Computed values

Formula; Symmetry; Functional; Result
TaNb2O6; P42/mnm; r2SCAN; "magnitude of CQ(Nb) 71.7 MHz; highest zero-field quadrupole resonance frequency of the Nb nuclei 11.8 MHz"
Sr2InGa4Al3; P-4m2, No. 115; r2SCAN; DOS(EF) 0.21 per eV per atom
EuCuP; P63/mmc, No. 194; r2SCAN; "ρλ along the worst axis 92.4 ×10⁻¹⁶ Ω m²; charge-current spin polarization Pj 84 %"
BaAsSe3; Pna21, No. 33; r2SCAN+rVV10; DOS(EF) 0.23 per eV per atom
Ca2Pt3As; R-3m, No. 166; r2SCAN; "reflectivity (450 nm) 59 %; reflectivity (550 nm) 63 %; reflectivity (633 nm) 64 %; reflectivity (650 nm) 64 %"
PaPtCu; P63/mmc, No. 194; r2SCAN; "abs. cross section per particle volume (small sphere in water, 400–700 nm) 11 μm²/μm³; abs. cross section per particle volume (small sphere in water, 700–1350 nm) 4.0 μm²/μm³"
EuPd3Al2; P6/mmm, No. 191; r2SCAN; "bandwidth of hyperbolic dispersion 0.00 eV; avg. Im ε_inter for λ from 800 to 2500 nm 40"
C6H6N4O; P21/c, No. 14; HSE06; calculated energy gap 2.91 eV